Relaxed structures from a DFT study of the gas-phase insertion Ti(CH3)Cl3 + SiCl2 → Ti(SiCl2CH3)Cl3

They can include metastable forms and fragments. Learned potentials proposed many of the starting structures.

A free molecule (1 C, 5 Cl, 3 H, 1 Si and 1 Ti atoms, singlet), relaxed in ωB97X-D3(BJ):
11
pbc="F F F"
Ti -1.197 -1.45 0.761
C 1.343 1.109 0.068
H 2.12 0.362 0.291
H 1.051 1.613 1.002
H 1.753 1.855 -0.63
Si -0.126 0.281 -0.69
Cl 0.418 -0.656 -2.428
Cl -1.57 1.669 -1.12
Cl 0.603 -2.649 0.936
Cl -2.789 -2.064 -0.575
Cl -1.605 -0.071 2.385
